Pca2_1 ZrO2 (100) slab in vacuum (4 cation layers), uncapped clean surfaces, c-axis polar
functional: one-shot HSE06 on r2SCAN+rVV10 orbitals and geometries
remark: this method missed its lab check; it may have no barrier to the lower form; only metastable; the k-mesh can miss a band edge
ionization energy (IE) from the bulk VBM to the higher of the two faces' vacuum levels: 8.80 eV
IP (bulk VBM, lower-vacuum-level side): 8.45 eV

unsupported 6-cation-layer HfO2 (010) slab cleaved from the monoclinic P21/c phase, 4 H2O(ads) per side per cell, cell area 26 Å²
functional: one-shot HSE06 on r2SCAN+rVV10 orbitals and geometries
remark: this method missed its lab check; some molecules are loosely bound and turn easily; sensitive to the arrangement of H; the k-mesh can miss a band edge
IE from the bulk valence band edge (two-face mean): 6.35 eV

unsupported (101) nanosheet comprising 5 cationic layers of t-Hf0.5Zr0.5O2 (P42/nmc), Miller indices referred to a 3.6 × 3.6 × 5.2 Å cell, alternating Hf and Zr planes, 5 H2O adsorbed per 45 Å² cell on each surface
functional: r2SCAN+rVV10
remark: not checked against measurements; some molecules are loosely bound and turn easily; sensitive to the arrangement of H; the k-mesh can miss a band edge
ionization potential (IP) at the face with the higher vacuum level: 6.29 eV
depth of the valence band maximum below the lower of the two surface vacuum levels: 5.39 eV
electron affinity of the surface with the higher vacuum level: 1.50 eV
lower-vacuum-level-side electron affinity: 0.60 eV
calculated bandgap energy (counting any surface states): 4.79 eV